Computed values

1. zinc-blende CdTe, temperature: 300: r²SCAN+rVV10 lattice thermal conductivity along the most conductive direction at 300 K (BTE, r2SCAN) 5.60 W/mK, κL (avg., isotopically pure, 300 K, r2SCAN-BTE) 5.74 W/mK, relative weight of four-phonon processes in the scattering of heat-conducting phonons at 300 K (r2SCAN Boltzmann transport) 35.0 %, mean free path above which phonons carry half of the heat at 300 K (Boltzmann transport, r²SCAN) 165.0 nm, lattice contribution to the thermal conductivity along a at 300 K (Boltzmann transport, r2SCAN functional) 5.60 W/mK, lattice contribution to the thermal conductivity along b at 300 K (Boltzmann transport, r2SCAN meta-GGA) 5.60 W/mK [measured: thermal conductivity 6.2 W/(m K)]
2. Be3WN4 (#31), temperature: 300: DFT (r2SCAN) lattice thermal conductivity along the most conductive direction at 300 K (BTE, r2SCAN) 32.35 W/mK, κL (avg., isotopically pure, 300 K, r2SCAN-BTE) 31.06 W/mK, relative weight of four-phonon processes in the scattering of heat-conducting phonons at 300 K (r2SCAN Boltzmann transport) 3.0 %, mean free path above which phonons carry half of the heat at 300 K (Boltzmann transport, r²SCAN) 127.4 nm, lattice contribution to the thermal conductivity along a at 300 K (Boltzmann transport, r2SCAN functional) 32.35 W/mK, lattice contribution to the thermal conductivity along b at 300 K (Boltzmann transport, r2SCAN meta-GGA) 27.08 W/mK
3. Mg2ZrCrC2N2 (#194), temperature: 300: DFT (r2SCAN) (remark: without scattering by electrons or spins; metallic, and in good metals electrons carry most of the heat; the lattice part leaves out scattering by electrons, so may be too high) lattice thermal conductivity along the most conductive direction at 300 K (BTE, r2SCAN) 18.55 W/mK, κL (avg., isotopically pure, 300 K, r2SCAN-BTE) 15.82 W/mK, lattice contribution to the thermal conductivity along a at 300 K (Boltzmann transport, r2SCAN functional) 18.55 W/mK, lattice contribution to the thermal conductivity along b at 300 K (Boltzmann transport, r2SCAN meta-GGA) 18.55 W/mK, c-axis κ_lat at 300 K from first-principles Boltzmann transport (r²SCAN) 7.85 W/mK
4. HgCd3Te4 (P-43m), temperature: 300: r²SCAN+rVV10 lattice thermal conductivity along the most conductive direction at 300 K (BTE, r2SCAN) 1.24 W/mK, κL (avg., isotopically pure, 300 K, r2SCAN-BTE) 1.25 W/mK, relative weight of four-phonon processes in the scattering of heat-conducting phonons at 300 K (r2SCAN Boltzmann transport) 37.9 %, mean free path above which phonons carry half of the heat at 300 K (Boltzmann transport, r²SCAN) 13.9 nm, lattice contribution to the thermal conductivity along a at 300 K (Boltzmann transport, r2SCAN functional) 1.24 W/mK, lattice contribution to the thermal conductivity along b at 300 K (Boltzmann transport, r2SCAN meta-GGA) 1.24 W/mK